Calculated properties

[r2SCAN] titanium aluminium carbide 312 MAX phase: phonon free energy at 50 K = 72 meV/atom, phonon free energy at 100 K = 71 meV/atom, phonon free energy at 200 K = 65 meV/atom, phonon free energy at 298 K = 52 meV/atom, phonon free energy at 600 K = -23 meV/atom, phonon free energy at 1000 K = -177 meV/atom
[r2SCAN+rVV10] Cu2CrS4 (space group P-42m): phonon free energy at 50 K = 46 meV/atom, phonon free energy at 100 K = 43 meV/atom, phonon free energy at 200 K = 28 meV/atom, phonon free energy at 298 K = 5 meV/atom, phonon free energy at 600 K = -108 meV/atom, phonon free energy at 1000 K = -315 meV/atom
[r2SCAN+rVV10] stibioclaudetite (SbAsO3): phonon free energy at 50 K = 62 meV/atom, phonon free energy at 100 K = 59 meV/atom, phonon free energy at 200 K = 46 meV/atom, phonon free energy at 298 K = 25 meV/atom, phonon free energy at 600 K = -76 meV/atom, phonon free energy at 1000 K = -264 meV/atom
[r2SCAN+rVV10] Ba3Sb2P (space group P-62m): phonon free energy at 50 K = 18 meV/atom, phonon free energy at 100 K = 10 meV/atom, phonon free energy at 200 K = -20 meV/atom, phonon free energy at 298 K = -61 meV/atom, phonon free energy at 600 K = -233 meV/atom, phonon free energy at 1000 K = -522 meV/atom